a-SiO2 in the dried state (surface concentration of free OH: 1.4/nm²) with Si sites that are strained and exposed, H2 adsorbed on a full inhibitor layer of aniline (bound by aniline → C6H6N* + H*; 1.4 per nm²), in-plane cell area 1.45 nm², pressure of the gas 10 Pa
functional: transition-state theory on rev-vdW-DF2//r2SCAN+rVV10
remark: r2SCAN+rVV10 missed its lab check on layers' densities and losses; one patch of a glass that a learned potential made; the slab has a lower form
log₁₀ of the equilibrium fractional surface coverage of the undissociated molecule at 250 °C, reactions excluded: -8.1

bare W(110), tetrakis(dimethylamido)hafnium adsorbed on a full inhibitor layer of phenol (bound by phenol → C6H5O* + ½ H2; 2.7 per nm²), less one molecule per cell,, 1.48 nm² cell, gas at 10 Pa
functional: transition-state theory on r2SCAN+rVV10
remark: not checked against measurements; its electronic state is in doubt; with estimated vibrations
log₁₀ of the equilibrium fractional surface coverage of the undissociated molecule at 250 °C, reactions excluded: -5.5

bare Cu(111), bis(hexafluoroacetylacetonato)copper adsorbed on a full inhibitor layer of butanethiol (bound by BuSH → C4H9S* + ½ H2; 6.1 per nm²), 1.48 nm² cell, gas at 10 Pa
functional: transition-state theory on r2SCAN+rVV10
remark: not checked against measurements; with estimated vibrations
log₁₀ of the equilibrium fractional surface coverage of the undissociated molecule at 250 °C, reactions excluded: -5.8

clean ruthenium (0001) surface, bis(cyclopentadienyl)dimethylhafnium adsorbed on a full inhibitor layer of acetic acid (bound by AcOH → C2H3O2* + ½ H2; 7.6 per nm²), less one molecule per cell,, in-plane cell area 1.57 nm², pressure of the gas 10 Pa
functional: transition-state theory on r2SCAN+rVV10
remark: not checked against measurements; with estimated vibrations
log₁₀ of the equilibrium fractional surface coverage of the undissociated molecule at 250 °C, reactions excluded: -10.0

non-crystalline HfO2 with 6.7 surface OH groups per square nanometer, HfCl4 adsorbed on a full inhibitor layer of FC6H4NH2 (bound by FC6H4NH2 + OH* → C6H5NF* + H2O; 3.3 per nm²), in-plane cell area 1.19 nm², pressure of the gas 10 Pa
functional: transition-state theory on HSE06-D3(BJ)//r2SCAN+rVV10
remark: not checked against measurements; it binds more strongly between the inhibitors; one patch of a glass that a learned potential made; rates may be too high at low temperature; with estimated vibrations
log₁₀ of the equilibrium fractional surface coverage of the undissociated molecule at 250 °C, reactions excluded: -7.3

NH2/NH-terminated amorphous Si3N4 (4.3 NH2/nm², 4.3 NH/nm²), bis(ethylcyclopentadienyl)ruthenium adsorbed on a full inhibitor layer of (3-aminopropyl)triethoxysilane (bound by APTES → SiC9H22NO3* + H*; 1.7 per nm²), less one molecule per cell,, in-plane cell area 1.16 nm², pressure of the gas 10 Pa
functional: transition-state theory on r2SCAN+rVV10
remark: not checked against measurements; one patch of a glass that a learned potential made; the slab has a lower form; with estimated vibrations
log₁₀ of the equilibrium fractional surface coverage of the undissociated molecule at 250 °C, reactions excluded: -3.6

bare TiN(100), TiI4 adsorbed on a full inhibitor layer of butanethiol (bound by BuSH → C4H9S* + ½ H2; 5.6 per nm²), less one molecule per cell,, 1.78 nm² cell, gas at 10 Pa
functional: transition-state theory on optB88-vdW//r2SCAN+rVV10
remark: not checked against measurements; the reference layer relaxed to a lower form; with estimated vibrations
log₁₀ of the equilibrium fractional surface coverage of the undissociated molecule at 400 °C, reactions excluded: -9.1

amorphous Al2O3 with 7.2 OH per nm², WOCl4 adsorbed on a full inhibitor layer of (dimethylamino)trimethylsilane (bound by SiMe3(NMe2) + H* → SiC3H9* + C2H7N; 2.7 per nm²), 1.11 nm² cell, gas at 10 Pa
functional: transition-state theory on optB88-vdW//r2SCAN+rVV10
remark: not checked against measurements; one patch of a glass that a learned potential made; the slab has a lower form; with estimated vibrations
log₁₀ of the equilibrium fractional surface coverage of the undissociated molecule at 400 °C, reactions excluded: -7.2

model Ru native oxide: disordered RuO2 overlayer on Ru(0001), 3.8 OH per nm², tetrakis(dimethylamido)hafnium adsorbed on a full inhibitor layer of bis(dimethylamino)dimethylsilane (bound by SiMe2(NMe2)2 + H* → SiC4H12N* + C2H7N; 1.9 per nm²), in-plane cell area 1.57 nm², pressure of the gas 10 Pa
functional: transition-state theory on r2SCAN+rVV10
remark: not checked against measurements; a surface atom is drawn up, over an unknown barrier; one patch of a glass that a learned potential made; with estimated vibrations
log₁₀ of the equilibrium fractional surface coverage of the undissociated molecule at 250 °C, reactions excluded: -8.3

amorphous MoO3 with 4.1 OH per nm² (a model of molybdenum's native oxide), carrying the product of Mo(MeCp)(CO)2(NO) → Mo(MeCp)(CO)(NO)* + CO, H2 adsorbed, in-plane cell area 1.46 nm², pressure of the gas 10 Pa
functional: transition-state theory on optB88-vdW//r2SCAN+rVV10
remark: not checked against measurements; one patch of a glass that a learned potential made; the precursor's own reaction is doubtful
log₁₀ of the equilibrium fractional surface coverage of the undissociated molecule at 250 °C, reactions excluded: -7.8